DFT results

| Formula | Space group | Functional | Mean density of states in a window of roughly ±0.4 eV centred on EF [states/eV per atom] |
|---|---|---|---|
| HfC | P63/mmc | SCAN | 0.084 |